Calculated properties

| Compound | Symmetry | Case | Method | Remark | Zero phonon line (electron capture at charge 0) [eV] | Relaxation energy (electron capture at charge 0) [eV] | Mean phonon energy (electron capture at charge 0) [meV] | Lower bound on the Huang Rhys factor (electron capture at charge 0) | Classical barrier to nonradiative capture (electron capture at charge 0) [eV] | Emission peak if radiative (electron capture at charge 0) [eV] |
|---|---|---|---|---|---|---|---|---|---|---|
| In₂Si₂O₇ | C2/m, no. 12 | Mg substitutional on In (Mg_In) | r2SCAN with HSE06 band edges | further charges may be stable | 3.06 | 1.31 | 71 | 18.4 | 0.58 | 1.75 |